DFT results

rVV10 run on Pt5Se7Te3 [P1], substitutional antimony impurity at the tellurium site (site 3 of 3), 1 out of 6 finished: density of states within about 0.4 eV of the Fermi level = 0.317 states/eV per atom
DFT (r2SCAN) run on CaFe2Ni3 [P6/mmm] finished: lattice constant a = 5.076 Å, lattice constant c = 3.815 Å
SG4 run on HfTiInAl [P4mm], Zr substituting for Hf, 1 in 8 finished: substitution energy = -0.2 eV
r2SCAN+D3(BJ) run on Ti2TeSe6 [C2/m] finished: mean spacing of the layers = 6.187 Å
DFT (r2SCAN) run on Ba5Mg(100) slab [C2/m], 13.6 Å thick film finished: density of states within about 0.2 eV of the Fermi level = 1.614 states/eV per atom
DFT (r2SCAN) run on Ti2Ge(11-20) slab [P63/mmc], 13.4 Å thick film (remark: doubtful) finished: work function = 4.3 eV
r2SCAN+D3(BJ)-ATM run on Ca2Pt2Ge [Fdd2], neutral Pt vacancy, 30-atom cell finished: density of states within about 0.4 eV of the Fermi level = 0.374 states/eV per atom
DFT (r2SCAN) run on BaPtBiO6 [P312], neutral native bismuth interstitial, periodic cell with 27 atoms finished: largest shift of a host atom = 0.405 Å
DFT-PBEsol run on stannite-type Cu2HgSnTe4, substitutional bismuth impurity at the tin site, 1 out of 4 (remark: doubtful) finished: net spin moment of the cell = 0.131 μB, largest spin moment on one atom = 0.007 μB
DFT (r2SCAN) run on YScRhPt [P4mm], neutral platinum vacancy defect, periodic cell with 32 atoms finished: mean outward shift of the defect site's first shell of neighbours = -0.013 Å, largest shift of a host atom = 0.030 Å
PET-MAD-S 1.6 (machine-learned potential) run on Zr3Ag5(110) slab [P4/mmm], 11.8 Å thick film finished: surface energy = 1.3 J/m²
SevenNet-l3i5 (machine-learned potential) run on Sc4Co3Zn [P4/mmm], substitutional copper impurity at the zinc site, 1 out of 4 finished: substitution energy = 0.3 eV